formula; space group; case; functional; remark; result
substitutionally doped 2H-MoS2 (P63/mmc, Ti on Mo, site fraction 12.5%, N_Ti = 2.3×10²¹ cm⁻³); -; layered bulk crystal, periodic neutral dopants, pristine r2SCAN+rVV10 cell, no SOC; LAK on r²SCAN+rVV10 geometries; not checked against measurements; "energy shift upon doping of the lowest component of the split valence band maximum -0.612 eV; spectral weight of the lowest sublevel of the split valence band edge 20 %; doping-induced shift of the second-lowest VBM-derived level 0.451 eV; weight of the second-lowest split VBM level in the spectral function 78 %"
monoclinic ZrO2; No. 14; Rh substitutional on Zr (Rh_Zr), charge +1, spin 1, about C1 symmetry, nucleus: Rh with 6 O at 1.82 to 2.14 Å, part of the defect and with the most spin; HSE06; -; "∫(ρ↑ − ρ↓) dV over the atom's Voronoi cell 1.137 electrons; s-orbital spin population in the atom's PAW sphere 0.003 electrons; integrated d spin density inside the atomic PAW sphere 1.123 electrons; f-orbital spin population in the atom's PAW sphere 0.001 electrons"
p(2×2)-O/Ir(111) (0.25 ML, fcc hollow); -; N atom (bonded to 3 C and Al) of intact adsorbed AlH3(NMe3), at a coverage of 0.98/nm²; r²SCAN ΔSCF on r²SCAN+rVV10 geometries; "not checked against measurements; at best metastable, as a reacted form is lower"; "core-level N 1s binding-energy shift (relative to N bonded to 3 C and Al in gaseous AlH3(NMe3), after adding the adsorbate-free surface's work function) -1.52 eV; initial-state part of the N 1s shift (relative to N bonded to 3 C and Al in gaseous AlH3(NMe3), after adding the adsorbate-free surface's work function) 0.28 eV; final-state (screening) part of the N 1s shift (relative to N bonded to 3 C and Al in gaseous AlH3(NMe3), after adding the adsorbate-free surface's work function) -1.80 eV"
polar orthorhombic (Pca21) ZrO2 with Er on 6.25% of the cation sites and compensating vacancies on 1.56% of the O sites; -; clamped to the polar phase's (001) plane at -2% biaxial strain, in its own lowest orientation, one quasi-random Zr30Er2O63 cell; r2SCAN; not checked against measurements; relative energy (polar Pca2_1 film = 0) -23.4 meV per formula unit
gaseous IrOF4; -; name: tetrafluorooxoiridium; G0W0@ωB97X-D3(BJ)//ωB97X-D3(BJ); not checked against measurements; "vertical ionization energy from occupied level 1 (counted from the HOMO, degenerate levels as one) 11.9 eV; vertical ionization energy from occupied level 2 (counted from the HOMO, degenerate levels as one) 12.2 eV; vertical ionization energy from occupied level 3 (counted from the HOMO, degenerate levels as one) 12.4 eV; vertical ionization energy from occupied level 4 (counted from the HOMO, degenerate levels as one) 13.9 eV; vertical ionization energy from occupied level 5 (counted from the HOMO, degenerate levels as one) 14.8 eV; vertical ionization energy from occupied level 6 (counted from the HOMO, degenerate levels as one) 15.0 eV"
gaseous Se(NHMe)(NEtMe)⁻; -; doublet, in loosely held pieces, anion of: (ethylmethylamido)(methylamido)selenium; ωB97X-D3(BJ); the ion is at best metastable; "Se partial atomic charge (Hirshfeld) -0.45 e; Hirshfeld spin population ρ_spin(Se) 0.00"
the gas-phase protolysis WCl6 + CH3SH → W(CH3S)Cl5 + HCl; -; -; ωB97X-D3(BJ) (ωB97X-V for some structures); -; "activation entropy at 298 K and 1 bar relative to the separated reactants on the singlet surface -160.7 J/(mol K); ΔE_ZPE (singlet TS minus separated reactants) -3.8 kJ mol⁻¹"
GaF3(01-12) surface with one added formula unit of GaF3; -; reaction Ga* + 3 F* + 3 SiBr4(g) → GaBr3(g) + 3 SiFBr3(g) at the added Ga atom (originally bonded to 6 F), 2.01 nm² supercell; ωB97M-V//r²SCAN+rVV10; r2SCAN+rVV10 missed its lab check on which materials etch; net reaction energy per atom removed -0.39 eV